Calculations on a nearest-neighbor F(O)–Sr(Hf) pair in o-HfO2 [Pca2_1] with HSE06 yield a metastable trap level Et − Ev (0/−) of 0.81 eV, a metastable trap depth Ec − Et (0/−) of 5.27 eV, a metastable trap level Et − Ev (−/2−) of 5.92 eV, a metastable trap depth Ec − Et (−/2−) of 0.17 eV, a metastable trap level Et − Ev (2−/3−) of 5.58 eV and a metastable trap depth Ec − Et (2−/3−) of 0.50 eV.